| Compound | Space group | Case | Theory | Remark | Result | observed |
|---|---|---|---|---|---|---|
| Sc₄GeO₈ | C2/m, #12 | - | DFT (PBEsol) | - | volume per atom 11.8 Å3/atom | - |
| BiAsSe₃ | R3m, #160 | 2D sheet, thickness 1 layer | vdW-DF-C09 | - | cleavage energy 0.44 J/m^2 | - |
| MgYPt₂Si₂ | P-3m1, #164 | - | HSE06 hybrid DFT | doubtful: it includes the strain energy of another functional's geometry | formation energy from the elements -1.07 eV atom⁻¹ | - |
| Cd₂OS | Cm, #8 | (010) surface plane, 7.7 Å thick | DFT-LDA | - | electron affinity (EA) 4.93 eV | - |
| CrPd₅Au₆ | Immm, #71 | - | DFT (PBEsol) | not the ground state | formation energy from the elements -0.06 eV atom⁻¹ | - |
| CsAsH | C2/m, #12 | (010) surface plane, 8.5 Å thick | DFT (PBEsol) | - | ionization energy 2.61 eV | - |
| NiCu₈Ga₆ | R-3, #148 | - | HSE06 hybrid DFT | - | D(E) averaged from about 0.4 eV below to about 0.4 eV above EF 0.233 states/eV per atom | - |
| rocksalt magnesium selenide | - | tantalum on the magnesium site, 1 out of 27 | r2SCAN meta-GGA | - | calculated largest Eg near the Fermi energy 1.820 eV; calculated gap between the highest occupied and lowest unoccupied levels 0.368 eV | undoped MgSe (zinc blende, F-43m): band gap = 4.05 eV (300 K) |
| Co3NiAl3 | R3m | Ru substituting for Co (site 1 of 3), 16.7% Ru | DFT (PBEsol) | - | D(E) averaged from about 0.4 eV below to about 0.4 eV above EF 1.026 states/eV per atom; spin polarization near the Fermi level -42.87 %; largest single-site spin moment (m_max) 1.296 μ_B | - |
| CoPt | I41/amd | (001) surface, 9.4 Å film | HSE06 hybrid DFT | - | calculated energy gap 0.00 eV | bulk CoPt (P4/mmm): band gap = 0 eV (metallic, no gap) |
| NbW₃S₄Se₄ | P-6m2, #187 | neutral selenium vacancy defect (site 1 of 2), 36-atom host supercell, chemical potentials taken from the elemental phases | rev-vdW-DF2 | - | formation energy E_f 2.93 eV | - |
| Rh₄Al | I4/m, #87 | (110) surface plane, 16.9 Å thick | HSE06 hybrid DFT | - | D(E) averaged from about 0.2 eV below to about 0.2 eV above EF 0.582 states/eV per atom | - |
| PuOCl | P4/nmm | (100) surface, 3.9 Å film | r2SCAN meta-GGA | - | ionization energy 3.87 eV | - |
| Ta₃VW₂ | P4/mmm, #123 | (110) surface plane, 4.5 Å thick | PBEsol+DMFT | - | maximum PM-phase persistent d-shell moment 0.520 μ_B; largest instantaneous d-electron local moment 1.983 μ_B; quasiparticle mass renormalisation 1.119 | - |
| ordered Cd₀.₇₅Zn₀.₂₅Se₀.₇₅Te₀.₂₅ | Cm, #8 | - | DFT-LDA | doubtful: the gap is so narrow that the bands may be inverted | orientationally averaged effective hole mass (harmonic average) 0.090 m_e | - |
| KLiCrO₄ | I-4, #82 | - | r²SCAN+rVV10 | - | formation energy from the elements -2.12 eV atom⁻¹ | - |
| Mg₃V₂O₈ (magnesium orthovanadate) | R-3m, #166 | - | DFT (PBEsol) | - | volume per atom 11.2 Å3/atom | - |
| SrIn2SnO6 | R3 | Ga substituting for Sn, 1 in 4 | r2SCAN meta-GGA | - | substitutional energy 2.09 eV | - |
| Cu₂HgSnSe₂S₂ | Fmm2, #42 | - | MACE-MPA-0 (machine-learned potential) | - | transverse sound velocity vt of the polycrystalline aggregate 1.750 km/s; Debye temperature from elastic constants 204.0 K | - |
| InGa3Al2As6 | Pm | neutral In-on-Ga antisite (site 1 of 3), 48-atom cell, from the pure elements | HSE06 hybrid DFT | - | formation energy E_f 0.24 eV | - |
| CaNbPd₆ | P4/mmm, #123 | magnesium on the calcium site, 1 out of 4 | rev-vdW-DF2 | - | D(E) averaged from about 0.4 eV below to about 0.4 eV above EF 0.486 states/eV per atom | - |
| PtSbSe | Pmn2₁, #31 | (010) surface plane, 5.2 Å thick | HSE06 hybrid DFT | doubtful | D(E) averaged from about 0.2 eV below to about 0.2 eV above EF 0.332 states/eV per atom | - |
| AuAgBiSe₃ | P2₁/m, #11 | - | vdW-DF | doubtful: it includes the strain energy of another functional's geometry | formation energy from the elements 0.00 eV atom⁻¹ | - |
| YSc₄ | I4/m, #87 | (110) surface plane, 5.2 Å thick | WC | - | D(E) averaged from about 0.2 eV below to about 0.2 eV above EF 2.644 states/eV per atom | - |